DFT results

We ran r2SCAN with HSE06 band edges on Si on Cu's site in Cu2SiSe3 [Cc] (site 4a at 0.01 0.25 0.5, in the growth that favours it most) (remark: further charges may be stable) and found that its formation energy with Fermi level in mid gap is 2.79 eV.
When the kesterite Ag$_2$ZnSnS$_4$ (001) surface (top layer a half layer of AgZn, then 2 S, from the bulk band edges) is calculated with HSE06, the ionization energy is 5.27 eV.
When monoclinic Gd$_5$Ru$_2$O$_{12}$ [C2/m] is calculated with r2SCAN, the energy above hull is 0.0 meV/atom, the cohesive energy is 6.44 eV/atom and the density is 7.59 g/cm³.
When a hydrogen interstitial in theta-Al$_2$O$_3$ [C2/m] (optimal growth conditions for forming the defect) is calculated with r2SCAN with HSE06 band edges, the formation energy with Fermi level at valence band top (charge +1) is -1.74 eV, the formation energy with Fermi level at valence band top (charge 0) is 3.53 eV and the formation energy with Fermi level at valence band top (charge -1) is 6.95 eV.
When the monoclinic SrTeO$_3$ (10-1) surface [P2$_1$/c] (top layer O, then O and O, from the bulk band edges) is calculated with HSE06, the electron affinity is 2.06 eV.
We ran r2SCAN on a disordered solid solution of Ca$_x$Sr$_{1-x}$SnO$_3$ (x = 0.625) [Pnma] and found that its volume is 12.7 Å³/atom.
When interstitial H in α-AlF3 [R-3c] is calculated with HSE06, the transition level above valence band (+1/0) is 6.86 eV, the transition level below conduction band (+1/0) is 3.66 eV, the transition level above valence band (0/-1) is 7.86 eV and the transition level below conduction band (0/-1) is 2.67 eV.
We ran r2SCAN on the lanthanum-magnesium pair (La$_{Hf}$–Mg$_{Hf}$) in orthorhombic HfO$_2$ [Pca2$_1$] (remark: the host may rearrange around La_Hf–Mg_Hf(+2); the host may rearrange around La_Hf(+1); the host may rearrange around Mg_Hf(+1)) and found that its binding energy (positive if they attract) (La_Hf(+1) + Mg_Hf(+1) → La_Hf–Mg_Hf(+2)) is 0.83 eV.
When the (011) surface of ZrNF [P21/c] (ending in F over ZrN2) is calculated with r2SCAN, the surface energy is 1.25 J/m2.
When Li on Hg's site in Mg3HgO4 [Cmmm] is calculated with r2SCAN with HSE06 band edges (remark: further charges may be stable; Its formation energy is below zero at every Fermi level, so either the crystal takes up this defect in bulk, or a competing phase that would limit it isn't listed), the transition level above valence band (0/-1) is 0.64 eV and the transition level below conduction band (0/-1) is 1.51 eV.
When F on Te's site in AgGaTeSe [Cc] (in the growth that favours it most) is calculated with r2SCAN+rVV10 with HSE06 band edges, the formation energy with Fermi level in mid gap is 1.78 eV.
When the trigonal NiMnSe$_2$ (10-11) surface [P-3m1] (top layer a half layer of Ni, then Se) is calculated with r2SCAN, the tensile surface stress averaged over directions is 0.1 N/m.
We ran r2SCAN+rVV10 with HSE06 band edges on a substitutional bromine impurity at the sulfur site in tetragonal BaS$_3$ [P-42$_1$m] (crystallographic site 4e, x/a = 0.18, y/b = 0.68, z/c = 0.48) and found that its transition level above valence band (0/-1) is 1.29 eV and its transition level below conduction band (0/-1) is 1.18 eV.
When interstitial selenium in monoclinic Sr$_6$SeS$_5$ [C2/m] is calculated with r2SCAN+rVV10 with HSE06 band edges (remark: further charges may be stable), the transition level above valence band (+2/0) is 0.41 eV and the transition level below conduction band (+2/0) is 2.94 eV.
We ran r2SCAN on the triclinic La$_4$Co$_3$MnO$_{12}$ (1-12) surface [P-1] (top layer 4 O, then O) and found that its moment within spheres of topmost atoms (Mn) is 2.54 μB.
When the trigonal KLaFe(CN)$_6$ (10-12) surface [P-31c] (top layer N, then N (out of C$_2$N), 2 C (out of C$_2$N) and N) is calculated with r2SCAN, the filled surface states above valence top is 0.57 eV, the empty surface states below conduction bottom is 0.60 eV and the tensile surface stress averaged over directions is 0.4 N/m.